Simulation summary

At the DFT (r2SCAN) level, LaErO3 [Pnma] shows a rms displacement along one axis at 0 K (La) of 0.035 Å, a rms displacement along one axis at 0 K (Er) of 0.029 Å and a rms displacement along one axis at 0 K (O) of 0.061 Å.
According to DFT (r2SCAN), LuNiGe2 [Cmcm] has a superconducting temperature at other mu star (0.10) of 1.5 K and a superconducting temperature at other mu star (0.16) of 0.47 K.
At the DFT (r2SCAN) level, CsK2Sc(PO4)2 [P-3m1] (T/K = 300) shows a frequency below which heat is carried in 100 nm grains (50%) of 103 cm-1 and a frequency below which heat is carried in 100 nm grains (90%) of 349 cm-1.
According to r2SCAN+U, LaMnCrO6 [P-31c] (remark: without LO-TO splitting) has a top optical phonon of 732 cm⁻¹.
According to DFT-PBEsol, V6C5 [P3112] has a plasma energy of 2.2 eV, a root mean square Fermi speed of 0.18 ×10⁶ m/s, a states of both spins at Fermi level of 0.53 per eV per atom, an electron phonon coupling lambda of 0.34, a transport electron phonon coupling of 0.33 and a phonon energy below which half of the transport coupling lies of 38 meV.
According to r2SCAN+rVV10, ZrGeTeSe3 [Cmc21] (at 600 K) has a lattice thermal conductivity within one 100 nm grain (a) of 3.7 W/(m K), a lattice thermal conductivity within one 100 nm grain (b) of 0.37 W/(m K) and a lattice thermal conductivity within one 100 nm grain (c) of 1.1 W/(m K).
At the DFT (r2SCAN) level, Mg2InNbO6 [R3] shows a Frohlich mass (hole) of 2.5 m_e and a Frohlich mass (electron) of 1.4 m_e.
According to PBEsol with spin–orbit coupling, ThPtGa [P-62m] has a plasma energy of 2.6 eV, a root mean square Fermi speed of 0.39 ×10⁶ m/s, a coupling weighted logarithmic mean phonon energy of 10 meV, a coupling weighted root mean square phonon energy of 12 meV, a lambda times mean square phonon energy of 36 meV² and a phonon energy below which half of lambda lies of 11 meV.
At the r2SCAN+rVV10 level, Ag2BeSiTe4 [I-4] (T/K = 300) shows a cubic forces at classical thermal displacements percent of harmonic of 21, a four phonon percent of heat carrying phonons scattering of 23 and a tunnelling percent of conductivity of 6.
According to DFT (r2SCAN), SrRhRuO6 [P312] (T/K = 600) has a frequency below which heat is carried in 100 nm grains (50%) of 75 cm-1 and a frequency below which heat is carried in 100 nm grains (90%) of 280 cm-1.
At the DFT (r2SCAN) level, SrPO3F [P21/c] shows a rms displacement along one axis at 298 K (Sr) of 0.090 Å, a rms displacement along one axis at 298 K (P) of 0.081 Å, a rms displacement along one axis at 298 K (O) of 0.111 Å and a rms displacement along one axis at 298 K (F) of 0.118 Å.
According to r2SCAN+rVV10, BaCuCrTe3 [P21/m] has a mean phonon frequency of 117 cm-1, a Debye temperature of the mean phonon frequency of 225 K, a widest phonon gap of 25 cm-1, a zero point energy of 21.8 meV/atom and an isochoric specific heat at 298 K of 0.228 J/(g K).